Computed values

Q: What does DFT-PBEsol give for ordered GaTe0.25Se0.75 [#156] (+0.5% [0001] uniaxial strain)?
A: The hole effective mass (harmonic mean over directions) is 0.137 m_0.

Q: What does DFT-PBEsol give for tin(IV) oxide [#61]?
A: The mass density is 6.549 g/cm^3, the mean distance to the closest neighbouring atom is 2.053 Å, the cell length a is 5.499 Å, the b-axis lattice constant is 9.655 Å, the lattice parameter c is 5.758 Å and the avg. NN distance at the Sn site (6 neighbors) is 2.071 Å.
In experiments on SnO2 (P42/mnm), the density is 7 g/cm³ (288 to 298 K).